r2SCAN meta-GGA run on arsenic triselenide, 2D sheet, +2.4% biaxial strain in its plane finished: electron affinity = 4.8 eV
DFT (PBEsol) run on CdPb5O6, sheet, on the lattice of CdSn5O6 (remark: doubtful) finished: electron affinity = 2.6 eV
DFT (PBEsol) run on B₂NSb, 2D sheet, +1.5% biaxial strain in its plane finished: electron affinity = 4.4 eV
DFT (PBEsol) run on GaB₃N₂P₂, 2D sheet, +1% uniaxial strain in its plane, at right angles to a shortest lattice vector finished: electron affinity = 3.7 eV
HSE06@PBE run on platinum dioxide, 2D sheet finished: electron affinity = 4.7 eV
HLE17 run on indium(III) bromide, 2D sheet finished: electron affinity = 5.7 eV
PBEsol+D3 run on antimony trisulfide, 2D sheet, -0.8% uniaxial strain along a shortest lattice vector finished: electron affinity = 4.2 eV
DFT (PBEsol) run on Sb₄S₃Se₃, 2D sheet, +2% biaxial strain in its plane (remark: doubtful) finished: electron affinity = 4.8 eV
revTPSS run on indium monotelluride, 2D sheet, on the lattice of InSe finished: electron affinity = 3.7 eV
r2SCAN meta-GGA run on ScSbSe₃, 2D sheet, +0.8% biaxial strain in its plane (remark: doubtful) finished: electron affinity = 5.2 eV
DFT (PBEsol) run on TiSn₂Se₆, 2D sheet, +2% biaxial strain in its plane finished: electron affinity = 5.7 eV
HSE12s run on Ge2Bi2Te5, sheet finished: electron affinity = 4.2 eV